When a Zn atom (neighbours O at 1.86, 1.87 and 1.92 Å; nearest metal Zn at 3.08 Å; 2.21 Å from the defect) at an O vacancy (charge +2; the missing O was bonded to 1 In, 1 Ga and 1 Zn; nearest metals In at 2.1 Å, Zn at 2.2 Å, Ga at 2.4 Å, Zn at 2.9 Å and Zn at 3.0 Å) in a-InGaZnO4 is calculated with HSE06 ΔSCF on r2SCAN geometries (remark: not checked against measurements; a learned potential made the glass; without the cell's charged background, about 0.2 eV higher per unit of positive charge), the Zn 2p core-level shift (CLS) from the mean Zn binding energy in the pristine film is 0.57 eV.